First-principles data

LC-ωPBE predicts that a Ga dangling-bond centre with two As and one O neighbours near the interface of Al2O3 and cation-terminated In0.5Ga0.5As(001) (0.5 Å into the In0.5Ga0.5As from interface 2, the lower cation-terminated (001) face of In0.5Ga0.5As against Al2O3, total charge 0, reaction: among the atoms of Ga• + HF, a step that breaks In-As, In-F, Al-O and O-H and forms Ga-F, In-H and Al-F) (remark: one path at one site in one model; not checked against measurements) has a reaction energy for infinitely separated reactants and products of 0.16 eV.
LC-ωPBE gives a dangling bond of O3≡Ge• type near the Ge(001)/GeO2 interface (3.7 Å into the amorphous GeO2 from interface 2, total charge 0, reaction: Ge• + HCl → Ge-Cl + H) (remark: one path at one site in one model; the released atom ends up bonded, not free; an end point may not be fully relaxed; not checked against measurements) a reaction energy for infinitely separated reactants and products of 0.91 eV.
LC-ωPBE gives an N dangling bond (backed by two Ga and one Al) near the interface of Si3N4 on the polar faces of Al0.25Ga0.75N (1.0 Å into the Al0.25Ga0.75N from interface 2, the N face, (000-1), of Al0.25Ga0.75N against Si3N4, total charge 0, reaction: N• + H2 → N-H + H) (remark: one path at one site in one model; the dangling bond's spin starts on another atom; the bonds that change differ from those named; the released atom ends up bonded, not free; an end point may not be fully relaxed; not checked against measurements) a reaction energy for infinitely separated reactants and products of 0.12 eV.
HSE06 gives an N dangling bond (backed by two Si) near the interface of Si3N4 on Si(001) (3.3 Å into the amorphous Si3N4 from interface 1, total charge 0, reaction: N• + H2 → N-H + H) (remark: one path at one site in one model; the bonds that change differ from those named; an end point may not be fully relaxed; not checked against measurements) a reaction energy for infinitely separated reactants and products of 0.02 eV.
LC-ωPBE gives a Ga dangling bond with two As and one O back-bond near the Al2O3/Ga-terminated GaAs(001) interface (0.5 Å into the GaAs from interface 2, the lower cation-terminated (001) face of GaAs against Al2O3, total charge 0, reaction: among the atoms of Ga• + HCl, a step that breaks Ga-As, O-Al, O-Al and O-H and forms Ga-H, Al-O and O-Al) (remark: one path at one site in one model; an end point may not be fully relaxed; may include a change elsewhere in the stack; not checked against measurements) a reaction energy for infinitely separated reactants and products of 0.60 eV.
LC-ωPBE predicts that a Si dangling bond (backed by two O and one Si) near the interface of SiO2 on Si(001) (model 2) (0.9 Å into the amorphous SiO2 from interface 1, total charge 0, reaction: Si• + HF → Si-F + H) (remark: one path at one site in one model; the released atom ends up bonded, not free; an end point may not be fully relaxed; not checked against measurements) has a reaction energy for infinitely separated reactants and products of -0.63 eV.
RPBE predicts that threefold-coordinated Si with back bonds to one Ge, one O and one Si near the interface of HfO2/SiO2 on Si-strained Si0.75Ge0.25(001) (0.6 Å into the Si0.75Ge0.25 from interface 1, the upper (001) face of Si0.75Ge0.25 against SiO2, total charge 0, reaction: Si• + HCl → Si-Cl + H) (remark: one path at one site in one model; the released atom ends up bonded, not free; an end point may not be fully relaxed; not checked against measurements) has a reaction energy for infinitely separated reactants and products of 1.35 eV.